Calculated properties

Formula, System, Functional, Result
isolated neutral Cs–Au atom pair, "lowest electronic state found, positive if the Au end is positive", scalar-relativistic r²SCAN, dipole moment at a separation of 0.4 Å -2.44 D; dipole moment at a separation of 0.45 Å -3.23 D; dipole moment at a separation of 0.5 Å -0.81 D; dipole moment at a separation of 0.6 Å -2.48 D; dipole moment at a separation of 0.7 Å -2.15 D; dipole moment at a separation of 0.8 Å 1.35 D
gaseous AlMe(NiPr2), name: (diisopropylamido)(methyl)aluminium, ωB97M-V without VV10//ωB97X-D3(BJ), electric dipole moment 0.82 D
gaseous [ZnCl(NMe2)]2, -, PBE0-D3(BJ), "molecular dipole moment 0.16 D; HOMO energy, E_HOMO -7.13 eV; calculated HOMO–LUMO gap 6.13 eV; ZPE 440.7 kJ mol⁻¹; standard entropy S° at 298 K 520 J/(mol K); calculated harmonic wavenumber of the strongest IR absorption band 2999 cm^-1"
gaseous HOCH2CH2OH, name: ethylene glycol, ωB97M-V without VV10//ωB97X-D3(BJ), electric dipole moment 2.48 D; static isotropic electronic polarizability α_iso 5.62 Å^3